Calculated properties

According to r²SCAN+rVV10, the band of the symmetric Mo-O stretch of O bonded to Mo and Rh (one mode per cell) at the reacting site before the step MoO2Cl* → MoO2* + Cl* (earlier: MoO2Cl2 dissociates at its bond to Cl) on bare Rh(111) surface (1.0 nm² cell) (remark: such values missed their lab check in r2SCAN+rVV10) has a harmonic wavenumber of 822 cm-1.